The etch step (*O)2Si(OH)2 + H2O(g) → (*O)Si(OH)3 + *OH (H2O breaking the Si-O back bond, with a neighbouring group of the surface as the proton's relay) on α-quartz SiO2(0001) surface with 9.7 geminal OH groups per nm² (1.44 nm² cell) was studied in r²SCAN+rVV10 (remark: this method missed its lab check on barriers; a higher saddle may lie on the way), where its activation barrier (from the adsorbed state) equals 1.93 eV, its transition-state energy (relative to the separated reactants) equals 1.38 eV and its reverse barrier equals 0.57 eV.